DFT results

Formula, Symmetry, System, Method, Remark, Result
ruthenium (Ru), -, at 6 GPa, PET-MAD-S 1.6 (machine-learned potential), without LO-TO splitting, maximum zone-center phonon frequency (no LO-TO splitting) 245 1/cm
Cu5Co3, "Im-3m, cubic", -, r2SCAN+rVV10, -, average DOS within approximately ±0.2 eV of the Fermi level 0.621 states/eV per atom; spin polarization P close to the Fermi level -49.17 %; largest atomic spin magnetic moment 1.891 μB